Within r2SCAN+rVV10, a shorted capacitor of wurtzite Al0.86Sc0.14N (0001) between Cu(111) electrodes (8 cation planes thick, ordered alloy with zigzag chains of the rarer cation, fcc Cu strained to fit the film, abrupt single-domain model, at the interface that the polarization points toward) (remark: not checked against measurements) is found to have an areal density of contacts from the film's Al to the electrode's Cu of 29.6 per nm², a shortest length of contacts from the film's Al to the electrode's Cu of 2.59 Å, a mean length of contacts from the film's Al to the electrode's Cu of 2.77 Å, an areal density of contacts from the film's Sc to the electrode's Cu of 11.5 per nm², a shortest length of contacts from the film's Sc to the electrode's Cu of 2.60 Å and a mean length of contacts from the film's Sc to the electrode's Cu of 3.25 Å.